Si0.5Ge0.5(100)-(2×1), with one H on each dimer atom, SiH4 adsorbed, 1.22 nm² cell / r²SCAN+rVV10 (remark: one random arrangement of the alloy) / shortest silicon–hydrogen distance, from the molecule to the surface 3.02 Å